Calculated properties

| crystal | system | method | Ga-Sb bond distance (bond to the leaving group) [Å] | new Ga–Br bond length [Å] | ∠(new bond, bond to LG) [degrees] |
|---|---|---|---|---|---|
| first intermediate species in the splitting of the Ga–Sb linkage of Ga(OH)₂(H₂O)–SbH₂ (a molecular cluster model of GaSb) by HBr attack in water | 3 further explicit waters, etchant at 1 mol/L, its parts already together, a path on which the metal first binds the new group; at this point: with the bond whole and a new group other than water on the metal | B3LYP-D4/C-PCM | 2.626 | 2.420 | 118 |